Computed values

We ran LAK on r²SCAN geometries on an In atom (with a share of the trapped electrons; neighbours O at 2.12, 2.15, 2.18 and 2.29 Å; nearest metal Ga at 2.66 Å; 1.68 Å from the defect) at an O vacancy holding one H (charge -1; as H on metal; the missing O was bonded to 3 In and 1 Zn; nearest metals Ga at 1.6 Å, In at 1.7 Å, In at 2.4 Å, Zn at 3.0 Å and In at 3.6 Å) in amorphous In-Ga-Zn oxide (In:Ga:Zn = 2:1:1) (remark: such values missed their lab check, which had only other elements; a learned potential made the glass; metals trap two of the electrons, and in HSE06 such forms are almost never as stable as charge +1) and found that its ¹¹⁵In quadrupole coupling C_Q (eQV_zz/h) is -220 MHz and its quadrupole asymmetry parameter η is 0.47. We ran PBEsol on HSE06 geometries on $\mathrm{B_{Si}}$-$\mathrm{Si_{i}}$ in silicon (charge 0, spin 1/2, about Cs symmetry, nucleus: Si with 4 Si at 2.35 to 2.36 Å, 5.61 Å from the atom with the most spin, mean of 2 alike) (remark: this charge is never the stable one; the isotropic part lacks core polarization) and found that its ²⁹Si isotropic hyperfine coupling constant is -23.8 MHz and its anisotropic part b of the silicon-29 hyperfine interaction (where A∥ = a + 2b) is -2.07 MHz. We ran B2GP-PLYP-D3(BJ)//ωB97X-D3(BJ) on gas-phase dissociative attachment (e + C$_{7}$F$_{8}$ → CF$_{3}$⁻ + C$_{6}$F$_{5}$) (parent molecule: octafluorotoluene) (remark: not checked against measurements) and found that its thermochemical threshold E$_{th}$(0 K) is 2.92 eV. When the aqueous cleavage of the Si-Si bond of Si(SiH3)(OH)2-SiH3 (a cluster model of silicon) by acid hydrolysis with H3O⁺ (3 further explicit waters, etchant at 1 mol/L, an alternative to the lowest path found, associative path) is calculated with ωB97M-V/C-PCM//B3LYP-D4 (remark: this method missed its lab check; probably too high, as the hydronium must stay beside the bond), the Gibbs energy of activation at 25 °C taken as the largest increase from the reactants or any preceding minimum is 168.5 kJ/mol. When aqueous [Pt(C2H8N2)(H2O)2]²⁺ (square planar, singlet, ligand bound by 2 amine N; ligand, in any protonation state: ethylenediamine) is calculated with B3LYP-D4/C-PCM with no outer waters, the highest normal-mode frequency (harmonic) is 3774 cm⁻¹. When the gas-phase reaction YCl2(hmds) → YCl2 + hmds (hmds: bis(trimethylsilyl)amido) is calculated with PBE0-D3(BJ), the length of the Y-N bond to the dissociating ligand before dissociation is 2.152 Å, the total Wiberg-Mayer bond order to the leaving ligand is 0.76, the relaxed force constant of the bond that breaks is 190 N/m, the Q$_{Bader}$(L), L = leaving ligand, reactant geometry is -0.61 e and the unrelaxed electronic dissociation energy is 538 kJ/mol. When CH$_{3}$CHCHC adsorbed on the Al-terminated (110) surface of γ-TiAl is calculated with r²SCAN+rVV10//rev-vdW-DF2 (remark: the same calculation in rev-vdW-DF2 missed its lab check; the slab's lower magnetic state isn't used), the ΔE$_{form}$ (ref. CH$_{4}$(g) and H$_{2}$(g)) is 4.00 eV. When a $\mathrm{Li_{Ge}}$ center in alpha-germanium selenide (Pnma) (with the pure elements as reservoirs) is calculated with HSE06 (remark: not checked against measurements), the energy of defect formation with the Fermi level at the gap centre is -1.73 eV, the equilibrium charge state for a mid-gap Fermi level is -1 e and the formation energy at the VBM for charge state -1 is -1.05 eV. When the gas-phase dissociative electron attachment e⁻ + IrCp(C4H6) → IrCp⁻ + 1,3-C4H6 (ligand: butadiene) is calculated with PBE0-D3(BJ)//ωB97X-D3(BJ) (remark: not checked against measurements), the thermochemical threshold E$_{th}$(0 K) is 3.69 eV. We ran HSE06 on N-decorated O vacancy near the interface of amorphous HfO$_{2}$ on amorphous InGa$_{3}$Zn$_{2}$O$_{8}$ (2.0 Å into the amorphous HfO2 from interface 1) (remark: one site in one model) and found that its net spin magnetic moment in charge state +4 is 1 Bohr magnetons, its closest-neighbor bond length of the N atom, to O, charge state +4 is 1.31 Å, its net atomic charge on the N atom from IAO population analysis, charge state +4 is 0.11 e and its largest Hirshfeld atomic magnetic moment, on N, in charge state +4 is 0.53 Bohr magnetons. When oxygen vacancy in amorphous indium–gallium–zinc oxide (In:Ga:Zn atomic ratio 2:1:3) (mean over 4 sites with 2 In + 2 Zn around the O site, Fermi level at the conduction band minimum, against ½O2) is calculated with HSE06 (remark: a learned potential made the glass; not checked against measurements; some of its traps are shallow in r2SCAN, and may ionise in a larger cell), the E$_{f}$ (q = 0) is 3.25 eV. We ran HSE06 on r²SCAN geometries on a Zn atom (bonded to 5 O at 2.00 to 2.25 Å) in amorphous InGaZnO_x (In/Ga/Zn molar ratio 1/1/2) (defect-free, quenched sample 4) (remark: such values missed their lab check; a learned potential made the glass) and found that its ⁶⁷Zn C_Q is -10.0 MHz. When the reaction SiHI* → SiH* + I* on Si-terminated hexagonal MoSi2(10-11) is calculated with harmonic transition-state theory on RPBE//rev-vdW-DF2 (remark: the surface itself rearranges), the log10 of the rate constant of the forward reaction in s⁻¹ at 200 °C is 9.8, the log10 of the rate constant of the forward reaction in s⁻¹ at 300 °C is 10.3, the log10 of the rate constant of the forward reaction in s⁻¹ at 400 °C is 10.6 and the log10 of the reverse rate constant in s⁻¹ at 300 °C, per site at unit coverages is 5.3. We ran PBEsol on antimony-doped Hf$_{0.5}$Zr$_{0.5}$O$_{2}$ in the polar Pca2_1 phase, Sb on 18.8% of cation sites with compensating V_O on 4.69% of O sites (stress-free, one quasi-random Hf13Zr13Sb6O61 cell, single domain, axis 1 the long one and 3 along the polarization as counted from fluorite) (remark: not checked against measurements) and found that its e$_{33}$ is -1.00 C m⁻², its e$_{31}$ is -1.57 C m⁻², its e$_{32}$ is -1.29 C m⁻², its e$_{15}$ is -0.42 C m⁻² and its e$_{24}$ is 0.44 C m⁻². When one Re atom on free-standing monolayer h-BN with a six-atom hole (one ring) whose 6 rim atoms each carry one H is calculated with RPBE on r²SCAN+rVV10 geometries (remark: the same calculation in r2SCAN+rVV10 missed its lab check; the path didn't fully converge), the energy relative to an adatom on the pristine sheet at the transition state for passing through is 0.29 eV. We ran PBEsol ΔSCF on r²SCAN+rVV10 geometries on a surface Ru atom (bonded to 9 Ru, and to C of the adsorbate; level with the adsorbate-free surface's top heavy atom; one of 3 alike) beside intact adsorbed benzene on clean Ru(0001) (coverage 0.99 per nm²) (remark: its lab check passed, but had no case like this) and found that its Ru 3d5/2 core-level binding energy relative to E$_{F}$ (calibrated against one experimental peak) is 279.77 eV and its Ru 3d5/2 binding energy shift relative to the substrate peak is -0.23 eV. We ran ωB97X-D3(BJ) on gaseous GeCl(OH)⁻ (doublet, anion of: chloro(hydroxo)germanium) and found that its ZPE is 0.367 eV. We ran transition-state theory on optB88-vdW//r²SCAN+rVV10 on the reaction [C4H8O]H* + Ru(EtCp)2 → [C4H8O]Ru(EtCp)* + EtCpH (Ru(EtCp)2 = bis(ethylcyclopentadienyl)ruthenium) at a full inhibitor layer of butanal (bound by butanal + H* → C4H9O*; 3.0 per nm²) on hydroxylated m-ZrO$_{2}$(-111) with 4.5 × 10¹⁴ bridging OH/cm² (1.33 nm² cell, gas at 10 Pa) (remark: not checked against measurements; from a constrained structure, not a true saddle; with estimated vibrations) and found that its Arrhenius activation energy E$_{a}$ with the adsorbed state as initial state, T = 250 °C is 1.83 eV, its log10 of the rate constant from the adsorbed state in s⁻¹ at 250 °C is -5.1, its log10(k$_{rev}$/s⁻¹) at 250 °C is 10.2 and its log10 of the reaction probability per surface collision at 250 °C is -15.9. When an O atom (neighbours Ga at 1.92 Å (which has 4 O), Zn at 2.16 Å (4 O), In at 2.20 Å (5 O), In at 2.25 Å (5 O)) in amorphous InGaZnO_x (In/Ga/Zn molar ratio 5/1/6) (defect-free, quenched sample 2, 1 eV broadening, energy scale calibrated to ZnO's measured peak) is calculated with r²SCAN with half a core hole (remark: such values missed their lab check; a learned potential made the glass), the leading-edge position of the O K-edge XAS at σ$_{abs}$ = 0.25 Mb is 532.13 eV, the intensity-weighted mean energy of the O K-edge absorption (528–548 eV) is 538.11 eV, the E$_{peak}$ (O K-edge XAS, peak 1 of 2) is 534.3 eV and the O K-edge XAS peak position (peak 2 of 2) is 537.5 eV. When the reaction CCCH(O)O* → CCCHO* + O* on Mo(321) is calculated with optB88-vdW//rev-vdW-DF2 (remark: not checked against measurements), the Δ$_{r}$E for separately adsorbed species is -1.50 eV. When the reaction H* + H* → H2(g) (recombinative desorption) at neighbouring atoms of two dimers in one row (Si-H and Si-H) on otherwise clean Si(001)-2×1, with one Ga atom as the first atom's partner in its dimer (2.36 nm² cell) is calculated with RPBE//r²SCAN+rVV10 (remark: r2SCAN+rVV10 missed its lab check on barriers; a bare dimer is flat rather than buckled in some state), the activation barrier is 2.03 eV and the reverse reaction barrier relative to the adsorbed product state is 0.10 eV. We ran HSE06-D3(BJ)//r²SCAN+rVV10 on the reaction Hf(acac)2* + F* + Sn(acac)2(g) → Hf(acac)3* + SnF(acac)(g) at a top Hf atom (originally bonded to 6 F) on HfF$_{4}$(100) (1.52 nm² cell) (remark: not checked against measurements; a state may be metastable) and found that its energy of reaction for ligand uptake is 0.49 eV. We ran r²SCAN-D4//ωB97X-D3(BJ) on the gas-phase dissociative electron attachment e⁻ + COBr2 → COBr⁻ (as loosely held pieces) + Br (remark: not checked against measurements) and found that its thermochemical threshold E$_{th}$(0 K) is -0.66 eV. We ran PBE0-D3(BJ)//ωB97X-D3(BJ) on the gas-phase dissociative electron attachment e⁻ + GeCl3(NEt2) → GeCl2(NEt2) + Cl⁻ (remark: not checked against measurements) and found that its thermochemical threshold E$_{th}$(0 K) is 0.16 eV.